DFT results

Q: What does BEEF-vdW (Quantum ESPRESSO, free layers: 2, layers: 4) give for oxygen on Re(0001)?
A: The O adsorption energy at 1/4 ML is -3.52 eV, the O adsorption energy from 1/4 to 1/2 ML is -3.42 eV, the O adsorption energy from 1/2 to 1 ML is -3.01 eV and the upright O vibration at 1/4 ML is 516 cm⁻¹.

Task: estimate the r2SCAN (our DFT code) result for the O/Pt(111) adsorption system.
Answer: O adsorption energy at 1/4 ML -1.36 eV, change in work function at 1/4 ML 0.15 eV and upright O vibration at 1/4 ML 464 cm⁻¹

Task: estimate the PET-MAD (a learned potential) result for O on Cr–V–Cr(110) under +1% strain.
Answer: O adsorption energy at 1/4 ML -5.88 eV, O adsorption energy from 1/4 to 1/2 ML -4.82 eV, O adsorption energy from 1/2 to 1 ML -3.99 eV and upright O vibration at 1/4 ML 503 cm⁻¹

Task: estimate the PET-MAD (a learned potential) result for the +2%-strained Pd(1 ML)/Os(0001) surface with adsorbed oxygen.
Answer: O adsorption energy at 1/4 ML -1.91 eV, O adsorption energy from 1/4 to 1/2 ML -1.29 eV, O adsorption energy from 1/2 to 1 ML -0.145 eV and upright O vibration at 1/4 ML 435 cm⁻¹

Q: What does r2SCAN (VASP, free layers: 2, k points: 12, layers: 4) give for the O/Au(111) adsorption system?
A: The O adsorption energy at 1/4 ML is -0.145 eV, the change in work function at 1/4 ML is 0.60 eV and the upright O vibration at 1/4 ML is 386 cm⁻¹.

Q: What does the mean of r2SCAN and BEEF-vdW give for oxygen on Mo(110)?
A: The O adsorption energy at 1/4 ML is -4.27 eV, the O adsorption energy from 1/4 to 1/2 ML is -3.96 eV, the O adsorption energy from 1/2 to 1 ML is -3.42 eV, the change in work function at 1/4 ML is 0.047 eV, the upright O vibration at 1/4 ML is 478 cm⁻¹ and the energy of swapping the top two layers under oxygen is 0.00 eV/atom.

Q: What does the mean of r2SCAN and BEEF-vdW give for O on Ag–Au–Ag(111)?
A: The O adsorption energy at 1/4 ML is -0.45 eV, the change in work function at 1/4 ML is 1.1 eV and the energy of swapping the top two layers under oxygen is 0.14 eV/atom.

Task: estimate the PET-MAD (a learned potential) result for O on Cu(111) under +1.4% strain.
Answer: O adsorption energy at 1/4 ML -2.77 eV, O adsorption energy from 1/4 to 1/2 ML -1.46 eV, O adsorption energy from 1/2 to 1 ML 0.276 eV and upright O vibration at 1/4 ML 459 cm⁻¹

Task: estimate the r2SCAN (VASP, four layers) result for O on Rh(111) under +1% strain.
Answer: O adsorption energy at 1/4 ML -2.13 eV, O adsorption energy from 1/4 to 1/2 ML -1.76 eV, O adsorption energy from 1/2 to 1 ML -0.95 eV, change in work function at 1/4 ML 0.51 eV and upright O vibration at 1/4 ML 473 cm⁻¹

Q: What does r2SCAN (our DFT code, free layers: 2, layers: 4) give for oxygen on Ir(111) at +5% strain?
A: The O adsorption energy at 1/4 ML is -2.47 eV, the change in work function at 1/4 ML is -0.07 eV and the upright O vibration at 1/4 ML is 409 cm⁻¹.

Q: What does the mean of r2SCAN and BEEF-vdW give for oxygen on a monolayer of V on Re(0001)?
A: The O adsorption energy at 1/4 ML is -6.40 eV and the energy of swapping the top two layers under oxygen is 0.76 eV/atom.

Q: What does r2SCAN (VASP) give for oxygen on a monolayer of Ni on Cu(111) at +6% strain?
A: The O adsorption energy at 1/4 ML is -3.06 eV, the O adsorption energy from 1/4 to 1/2 ML is -2.61 eV, the change in work function at 1/4 ML is 0.45 eV and the upright O vibration at 1/4 ML is 355 cm⁻¹.

Q: What does r2SCAN (our DFT code) give for O on Sc(0001) under -2.5% strain?
A: The O adsorption energy at 1/4 ML is -6.68 eV, the O adsorption energy from 1/4 to 1/2 ML is -6.71 eV, the O adsorption energy from 1/2 to 1 ML is -6.76 eV and the change in work function at 1/4 ML is -0.02 eV.

Q: What does PET-MAD (a learned potential) give for oxygen on a monolayer of Fe on Os(0001)?
A: The O adsorption energy at 1/4 ML is -4.81 eV, the O adsorption energy from 1/4 to 1/2 ML is -4.48 eV, the O adsorption energy from 1/2 to 1 ML is -3.85 eV and the upright O vibration at 1/4 ML is 472 cm⁻¹.

Q: What does PET-MAD (a learned potential) give for oxygen on a monolayer of Rh on Cu(111) at -3% strain?
A: The O adsorption energy at 1/4 ML is -2.72 eV, the O adsorption energy from 1/4 to 1/2 ML is -1.88 eV, the O adsorption energy from 1/2 to 1 ML is 0.742 eV and the upright O vibration at 1/4 ML is 525 cm⁻¹.

Q: What does PET-MAD (a learned potential) give for an O adlayer on a monolayer Rh film on the W(110) substrate?
A: The O adsorption energy at 1/4 ML is -2.64 eV, the O adsorption energy from 1/4 to 1/2 ML is -2.07 eV, the O adsorption energy from 1/2 to 1 ML is -1.41 eV and the upright O vibration at 1/4 ML is 404 cm⁻¹.